Task: estimate the ωB97M-V//ωB97X-D3(BJ) result for the silylation channel of the gas-phase GeH4 + Si2H6 reaction leading to GeH3SiH3 + SiH4 (remark: not checked against measurements).
Answer: Δ‡H at 298 K (singlet PES, referenced to separated reactants) 293.5 kJ/mol

Task: estimate the ωB97M(2)//PBE0-D3(BJ) result for the gas-phase reaction P(OtBu)3 → P(OH)(OtBu)2 + Me2C=CH2 (remark: not checked against measurements).
Answer: single-step enthalpy barrier at 298 K 214.5 kJ/mol

Task: estimate the CCSD(T)//PBE0-D3(BJ) result for the gas-phase reaction Hf(NMe2)3(OEt) → Hf(NMe2)3(OH) + C2H4 (remark: not checked against measurements).
Answer: single-step enthalpy barrier at 298 K 280.2 kJ/mol

Q: What does r²SCAN-D4//ωB97X-D3(BJ) give for the gas-phase abstraction pathway from SiF4 + H to SiF3 + HF (remark: the same calculation in ωB97M-V missed its lab check on activation energies)?
A: The enthalpy of the doublet transition state relative to the separated reactants at 298 K is 155.1 kJ/mol.

Task: estimate the PBE0-D3(BJ)//ωB97X-D3(BJ) result for the gas-phase abstraction Pt(MeCp)(CH3)3 + H → Pt(MeCp)(CH2)(CH3)2 + H2 (remark: the same calculation in ωB97M-V missed its lab check on activation energies).
Answer: enthalpy of the doublet transition state relative to the separated reactants at 298 K 13.5 kJ/mol

Task: estimate the ωB97M-V//PBE0-D3(BJ) result for the gas-phase reaction Ta(N(CH3)2)5 → Ta(CH3NCH2)(N(CH3)2)3 + HN(CH3)2 (remark: this method missed its lab check on main-group barriers).
Answer: single-step activation enthalpy at 298 K 143.6 kJ/mol

Q: What does PBE0-D3(BJ)//ωB97X-D3(BJ) give for the gas-phase abstraction Ru(C2H5)Cp(CO)2 + OH → Ru(C2H4)Cp(CO)2 + H2O (remark: the same calculation in ωB97M-V missed its lab check on activation energies)?
A: The enthalpy of the doublet transition state relative to the separated reactants at 298 K is -19.4 kJ/mol.

Task: estimate the optB88-vdW//PBE0-D3(BJ) result for the gas-phase reaction AlH2(dmap) → AlH2(CH3N(CH2)CH3) + CH3CHO (dmap: 1-dimethylamino-2-propoxide) (remark: the same calculation in ωB97M-V missed its lab check on main-group barriers; the saddle lies below the separated products).
Answer: single-step activation enthalpy at 298 K 223.8 kJ/mol

Task: estimate the ωB97M-V//PBE0-D3(BJ) result for the gas-phase reaction Al(MeCp)I2 → AlHI2 + cyclo[C(CH2)CHCHCHCH] (remark: this method missed its lab check on main-group barriers; a bond opens before this saddle, over an unknown barrier).
Answer: single-step activation enthalpy at 298 K 218.2 kJ/mol

Q: What does ωB97M-V give for the gas-phase reaction Nb(NtBu)(NEt2)3 + SiH4 → Nb(NtBu)H(NEt2)2 + SiH3(NEt2) (remark: not checked against measurements; a lower saddle may have been missed)?
A: The single-step enthalpy of the transition state relative to separated reactants at 298 K is 49.0 kJ/mol, the Δ‡G (one step, 298 K, 1 bar, from separated reactants) is 103 kJ/mol, the Δ‡G (one step, 500 K, 1 bar, from separated reactants) is 139 kJ/mol, the Δ‡G (one step, 700 K, 1 bar, from separated reactants) is 174 kJ/mol and the entropic term ΔS‡ of the one-step barrier at 298 K and 1 bar, measured from separated reactants is -182 J/(mol K).

Task: estimate the CCSD(T)//PBE0-D3(BJ) result for the gas-phase reaction HMe-amd → CH3NC(CH3)NCH2 + H2 (HMe-amd: N,N'-dimethylacetamidine) (remark: the same calculation in ωB97M-V missed its lab check on main-group barriers).
Answer: single-step activation enthalpy at 298 K 310.3 kJ/mol

Q: What does r²SCAN-D4//PBE0-D3(BJ) give for the gas-phase reaction SiCl4 + NH3 → SiCl3(NH2) + HCl (remark: not checked against measurements; the barrier from the reactants' complex may be much higher)?
A: The single-step enthalpy of the transition state relative to separated reactants at 298 K is 64.4 kJ/mol.

Q: What does ωB97M-V//PBE0-D3(BJ) give for the gas-phase reaction ZrCp2Cl2 + H2O → ZrCpCl2(OH) + CpH (remark: not checked against measurements; the barrier from the reactants' complex may be much higher)?
A: The single-step enthalpy of the transition state relative to separated reactants at 298 K is 94.4 kJ/mol, the Δ‡G (one step, 298 K, 1 bar, from separated reactants) is 137 kJ/mol, the Δ‡G (one step, 500 K, 1 bar, from separated reactants) is 167 kJ/mol and the Δ‡G (one step, 700 K, 1 bar, from separated reactants) is 197 kJ/mol.

Q: What does RPBE//PBE0-D3(BJ) give for the gas-phase reaction Al(CH3CH(CH2)CH3)2(hfac) → Al(CH3CH(CH2)CH3)(hfac)(CH3) + CH3CHCH2 (hfac: hexafluoroacetylacetonate) (remark: the same calculation in ωB97M-V missed its lab check on main-group barriers)?
A: The single-step activation enthalpy at 298 K is 202.0 kJ/mol.

Task: estimate the r²SCAN-D4//PBE0-D3(BJ) result for the gas-phase reaction Ni(tmeda)Cl2 → Ni(CH3N(CH2)CH2CH2N(CH3)CH3)Cl + HCl (tmeda: tetramethylethylenediamine) (remark: the same calculation in ωB97M-V missed its lab check on main-group barriers; the saddle lies below the separated products; a bond opens before this saddle, over an unknown barrier).
Answer: single-step activation enthalpy at 298 K 188.4 kJ/mol

Q: What does r²SCAN-D4//PBE0-D3(BJ) give for the gas-phase reaction Nb(NtBu)(OiPr)3 → Nb(NtBu)H(OiPr)2 + Me2CO (remark: not checked against measurements; the saddle lies below the separated products)?
A: The single-step enthalpy barrier at 298 K is 185.2 kJ/mol.